First-principles data

Q: What does HSE give for SbAlO$_{3}$ (No. 160)?
A: The elastic modulus C$_{44}$ is 33.86 GPa, the ν (Hill average) is 0.303, the longitudinal acoustic velocity (polycrystalline average) is 5.596 km/s, the speed of sound (shear waves, polycrystal) is 2.974 km/s and the Debye temperature from elastic constants is 440.2 K.

Q: What does optPBE-vdW give for a neutral S antisite on the Ag site in NaAgGa$_{2}$S$_{4}$ (No. 82) (32-atom supercell)?
A: The net μ$_{spin}$ per cell is 0.999 μ_B and the maximum local spin moment is 0.358 μ_B.